Computed values

ordered In0.5Ga0.5N (space group Cm) by LAK (remark: doubtful: it includes the strain energy of another functional's geometry) => InN–GaN mixing energy (P63mc endmembers as reference) 26.93 meV atom⁻¹